Calculated properties

zircon-type HfSiO$_4$ (101)/cubic AlP (110) by r2SCAN+rVV10 => separation work 0.86 J/m2, minimum interfacial distance 1.87 Å, interface dipole potential step ΔV -1.01 eV
I4/mcm Ba3TiS5(001) on Pm-3m RbMnF3(100) by r2SCAN+rVV10 => separation work 0.73 J/m2, minimum interfacial distance 2.28 Å, interface dipole potential step ΔV 0.30 eV
cubic YB$_{12}$ (110)/NaCl-type LiI (110) by r2SCAN+rVV10 (remark: this method failed a lab check: work of separation) => separation work 0.72 J/m2
TiN(001) on Nb2C(01−11) (anti-CdI2 structure) by r2SCAN+rVV10 => ideal work of separation (W$_{sep}$) 3.01 J/m2, work of adhesion W$_{ad}$ (at most 2γ_metal) 3.01 J/m2, θ$_c$ 46 deg, equilibrium interfacial distance d$_0$ 2.07 Å
monoclinic LuNbO$_4$ (22-1)/SnSe (100) (Pnma) by r2SCAN+rVV10 => separation work 0.45 J/m2, minimum interfacial distance 2.31 Å, interface dipole potential step ΔV 0.19 eV
rhombohedral MoS$_2$ (0001)/trigonal Si$_3$N$_4$ (10-10) by r2SCAN+rVV10 => separation work 0.66 J/m2, minimum interfacial distance 2.31 Å, interface dipole potential step ΔV -0.93 eV
cubic RhSi (100)/orthorhombic Si$_2$CN$_4$ (100) by r2SCAN+rVV10 (remark: this method failed a lab check: work of separation) => separation work 1.39 J/m2
P312 SrGeTeO6(0001) on P63/mmc BaAgSb(10-10) by r2SCAN+rVV10 => separation work 0.61 J/m2, minimum interfacial distance 2.32 Å, interface dipole potential step ΔV -2.01 eV
wurtzite-derived Zn$_2$PN$_3$ (100)/t-HfO$_2$ (100) by r2SCAN+rVV10 => separation work 1.30 J/m2, minimum interfacial distance 1.94 Å, interface dipole potential step ΔV 0.63 eV
P6422 TaSi2(0001) on P63/mmc Ru(0001) by r2SCAN+rVV10 => separation work 5.61 J/m2, minimum interfacial distance 2.49 Å, work function of the film minus that of the substrate -1.00 eV
cubic Laves phase YRh$_2$ (111)/trigonal SrMg$_2$N$_2$ (0001) by r2SCAN+rVV10 (remark: this method failed a lab check: work of separation) => separation work 1.82 J/m2
Ag(111) on Sc2Si2O7(110) (thortveitite structure) by r2SCAN+rVV10 (remark: this method failed a lab check: a work of adhesion's change between two substrates) => ideal work of separation (W$_{sep}$) 0.62 J/m2, work of adhesion W$_{ad}$ (at most 2γ_metal) 0.62 J/m2, θ$_c$ 120 deg